HfW2MoSi7As (Cmmm), widely separated impurity pair by WC (remark: doubtful: it includes the strain energy of another functional's geometry) -> binding energy Eb of the defect pair (negative for attraction) 0.088 eV
Ir4Ni (R-3m), (10-11) surface, 9.3 Å film by vdW-DF -> vacuum work function 5.02 eV
SrCa3Ag4 (Pmm2) by PBEsol -> density of states within about 0.4 eV of the Fermi energy 0.553 states/eV per atom
LaAl (Cmcm), point defect Sn_Al (10-fold site), substitution level 1/16 by vdW-DF3-opt1 (remark: doubtful: it includes the strain energy of another functional's geometry) -> energy of substitution -0.53 eV